amorphous InGaZnO4 cooled from the melt at 270 K/ps, O atom (bonded to 1 In, 1 Ga and 1 Zn; 4.00 Å from the defect) at an O vacancy (charge 0; the missing O was bonded to 2 In and 2 Zn; nearest metals Zn at 1.7 Å, In at 1.9 Å, In at 2.1 Å, Zn at 2.6 Å and Zn at 3.2 Å) | HSE06 on r²SCAN geometries (remark: such values missed their lab check; a learned potential made the glass) | NQCC C_Q for ¹⁷O 4.98 MHz